First-principles data

HSE06 ΔSCF on r²SCAN geometries run on underdense amorphous InGaZnO₄ of density 4.75 g/cm³, O atom (neighbours Ga at 1.94 Å (which has 4 O), Zn at 2.07 Å (4 O), In at 2.08 Å (4 O), Zn at 2.18 Å (4 O)), quenched sample no. 8, free of defects (remark: not checked against measurements; a learned potential made the glass) finished: oxygen 1s core-level binding energy minus its mean value in the film without defects = 0.54 eV